{"compound": "Ag", "space_group": "Fm-3m", "system": "hop of a single Si impurity into an adjacent Ag vacancy, hop length 2.9 Å, hop vector (0, 0.5, 0.5) in units of the lattice vectors a, b, c", "method": "DFT-PBEsol", "remark": "not checked against measurements", "activation barrier for the jump [eV]": 0.43}
{"compound": "half-Heusler BiNiMg", "method": "RPBE", "remark": "not checked against measurements", "AFS (sum of spin-up and spin-down) [Å⁻²]": 24.5, "average Fermi velocity [×10⁵ m/s]": 6.86, "DOS at EF [states/(eV atom)]": 0.492}
{"compound": "gaseous MnI⁺", "system": "cation of: manganese monoiodide", "method": "ωB97M-V//ωB97X-D3(BJ)", "spin multiplicity of the lowest electronic state": 6}
{"compound": "dissociative attachment process e + H2S2 → SH + SH⁻ in the gas phase", "system": "parent molecule: disulfane", "method": "r2SCAN-D4//ωB97X-D3(BJ)", "remark": "not checked against measurements", "Eth (thermochemical, 0 K) [eV]": 0.42}
{"compound": "Ta(100) substrate with a pseudomorphic Zn coating", "system": "2 ML thick", "method": "r2SCAN+rVV10", "work function [eV]": 4.30, "minimum first-layer–substrate Ta distance [angstrom]": 2.84, "average Bader charge of the first-layer atoms [e]": -0.28, "abs(μ_spin) per atom (Hirshfeld, top layer) [μ_B]": 0.00}
{"compound": "vacuum-separated HfO2 (101) slab containing 6 cation planes and constructed from the tetragonal structure (space group P42/nmc)", "system": "orientation given for a 3.6 × 3.6 × 5.2 Å bulk cell, each surface carrying 2 adsorbed H2O per 45 Å²", "method": "r2SCAN on r2SCAN+rVV10 geometries", "remark": "not checked against measurements", "total energy referenced to the bulk monoclinic (P21/c) crystal and isolated H2O molecules at T = 0 K [meV per cation]": 204.5, "bulk energy of the parent phase with respect to monoclinic P21/c bulk [meV per cation]": 147.5}
{"compound": "vacuum-separated ZrO2 (112) slab containing 8 cation planes and constructed from the tetragonal structure (space group P42/nmc)", "system": "orientation given for a 3.6 × 3.6 × 5.2 Å bulk cell, each surface carrying 4 adsorbed H2O per 37 Å²", "method": "r2SCAN+rVV10", "remark": "not checked against measurements; it may have no barrier to the lower form; sensitive to the arrangement of H; only metastable; the k-mesh can miss a band edge", "average ionization potential of the two surfaces [eV]": 6.36, "electron affinity χ (two-surface average) [eV]": 1.61, "calculated band gap Eg (counting any surface states) [eV]": 4.75}
{"compound": "Si-site Ru at the (131) twin boundary in the C54 phase of TiSi2", "system": "Γ = 1/0.73 atoms/nm², orthorhombic axes labelled so that a < b < c", "method": "RPBE", "remark": "not checked against measurements", "Rice-Wang change in work of separation per solute atom, solute left in its as-cleaved position (negative if embrittling) [eV]": 0.53}
{"compound": "fluorine substituting for oxygen in amorphous indium gallium oxide with In:Ga = 1:5", "system": "O site originally coordinated by two Ga (1.87, 1.89 Å) and one In (2.13 Å), Fermi level at the CBM, referenced to ½F2 and ½O2", "method": "DFT-r2SCAN", "remark": "a learned potential made the glass; not checked against measurements; one site in one model", "E^f (q = +1) [eV]": -0.54, "E^f (q = -1) [eV]": 0.84}
{"compound": "reaction TiF4(CO)(g) + e⁻ → TiF4⁺(g) + CO(g) + 2e⁻", "method": "B2GP-PLYP-D3(BJ)//ωB97X-D3(BJ)", "remark": "not checked against measurements", "Eth (thermochemical, 0 K) [eV]": 14.56}
{"compound": "gas-phase reaction CH3CH2C(O)CHCHCCH → CH2C(O)CHCHCCH + CH3", "method": "a collision-limit estimate on ωB97M-V//PBE0-D3(BJ) with Lindemann falloff", "remark": "not checked against measurements", "log10 of an upper bound on the rate constant in s⁻¹ at 300 °C, in 100 Pa of N2": -13.2}
{"compound": "Ti–N bond cleavage in Ti(OH)3-NH2 (a cluster model of an oxidized titanium nitride surface) by HF2⁻ in aqueous solution", "system": "3 extra explicit H2O, [etchant] = 1 M, incoming ligand coordinates to the metal first", "method": "ωB97M-V/SMD//B3LYP-D4", "remark": "this method missed its lab check; includes the metal's uptake of water; the metal may hold too few waters", "relative free energy of the product complex (PC) at 25 °C, with the sum of the isolated reactants set to zero [kJ mol⁻¹]": -53.0}
{"compound": "amorphous InGaZnO4", "system": "O atom (bonded to 1 In and 2 Ga; 3.95 Å from the defect) at an O vacancy (charge +2; the missing O was bonded to 2 In, 1 Ga and 1 Zn; nearest metals Ga at 2.2 Å, Zn at 2.4 Å, In at 2.4 Å, In at 3.0 Å and Zn at 3.4 Å)", "method": "HSE06 on r2SCAN geometries", "remark": "such values missed their lab check; a learned potential made the glass", "electric quadrupole coupling constant C_Q of the O-17 nucleus [MHz]": 3.74}
{"compound": "Si27C18O45H54 supercell representing low-k OSG (SiCOH) with 2 terminal methyls per 3 Si", "system": "reaction Si-CH3 + H2O → Si-OH + CH4 of one molecule with one Si-CH3 bond, one bond chosen as representative, 1.84 Å long, coordination 3 O + 1 C at the attacked Si and 3 H + 1 Si at the leaving C, angles to the bond at that C 109°, 110°, 113°", "method": "r2SCAN+rVV10", "remark": "not checked against measurements; the glass is a bond-switching model", "energy of the unreacted molecule adjacent to the bond vs. the isolated molecule and guest-free glass [eV]": -0.43}
{"compound": "interstitial hydrogen in amorphous indium gallium zinc oxide (In:Ga:Zn = 3:1:1)", "system": "q = -1, hydroxyl site: O coordinated by Ga (2.07 Å), Ga (2.23 Å), In (2.26 Å), next O 1.82 Å away from H", "method": "DFT-r2SCAN", "remark": "a learned potential made the glass; this method's wavenumbers just missed their lab check", "harmonic O–H stretch wavenumber [cm^-1]": 3319, "r(O–H) [angstrom]": 0.984, "QB(H) [e]": 0.60}
{"compound": "alpha-Si3N4", "system": "Ir replacing Si, Wyckoff 6c, CN = 4 (N), d_avg = 1.74 Å", "method": "G₀W₀@r2SCAN + r2SCAN relaxation energies", "remark": "spin-orbit coupling matters here, and is left out; less sure for a partly filled d or f shell; a charge may not be stable; the host's gap may be too narrow; not converged with the cell's size; not checked against measurements", "transition level ε(1-/2-) measured from the VBM [eV]": 4.55}